Computed values

LAK on r2SCAN geometries gives a metal with a share of the trapped electrons at an O vacancy (charge 0) in a-InGaO (In:Ga = 3:1) (remark: such values missed their lab check, which had only other elements; a learned potential made the glass; some sites may ionize in a larger cell; some sites aren't minima in HSE06; some sites include a lasting rearrangement of the glass) a size of the quadrupole coupling C_Q of ¹¹⁵In (mean over 16 sites where that is In) of 239 MHz, a size of the quadrupole coupling C_Q of ¹¹⁵In (lowest of 16 sites where that is In) of 117 MHz, a size of the quadrupole coupling C_Q of ¹¹⁵In (highest of 16 sites where that is In) of 402 MHz, a scatter (1σ) of the size of the quadrupole coupling C_Q of ¹¹⁵In (over 16 sites where that is In) of 77 MHz, a size of the quadrupole coupling C_Q of ¹¹⁵In (mean over the 3 sites where it's bonded to 3 O) of 340 MHz and a size of the quadrupole coupling C_Q of ¹¹⁵In (mean over the 8 sites where it's bonded to 4 O) of 228 MHz. r²SCAN gives NiSi2 (Fm-3m) (remark: not checked against measurements) a ballistic conductance per area (across the (001) plane) of 0.509 ×10¹⁵ S/m², a ballistic conductance per area (across the (110) plane) of 0.540 ×10¹⁵ S/m², a ballistic conductance per area (across the (111) plane) of 0.572 ×10¹⁵ S/m² and a ballistic conductance per area (mean over all planes) of 0.544 ×10¹⁵ S/m². r²SCAN predicts that a Zn atom (neighbours O at 1.94, 1.97 and 2.04 Å; H at 1.69 Å; nearest metal Zn at 2.92 Å; 1.69 Å from the defect) at interstitial H (charge -1; as H on metal; nearest metals Zn at 1.7 Å, Zn at 1.7 Å, Ga at 2.6 Å, Zn at 2.7 Å and Ga at 3.0 Å) in amorphous 1:3:6 indium-gallium-zinc oxide (remark: not checked against measurements; a learned potential made the glass; usually not the lowest form at this charge; without the cell's charged background, about 0.2 eV higher per unit of positive charge; with the core hole its sign may differ) has an initial-state Zn 1s binding-energy shift (relative to its element's mean in the defect-free film) of 0.25 eV and an initial-state Zn 1s binding-energy shift (relative to the same atom without the defect) of -0.23 eV. HSE06 (partly with r2SCAN force constants) + T-matrix and Boltzmann transport predicts that N_O in ZnInGaO4 (R3m, no. 160) (ordered model, neutral defect with 1 unpaired electron, O site with 3 Ga and 1 Zn nearest neighbors, defect density 1e20 cm⁻³, orientational average) (remark: the same calculation in r2SCAN missed its lab check; leaves out scattering by the defect's spin or reorientation; the real, disordered material conducts heat much less well; probably a little high, from the phonon mesh) has a reduction of the lattice thermal conductivity at 300 K of 1.6 % and an added thermal resistivity at 300 K of 0.65 m K/kW.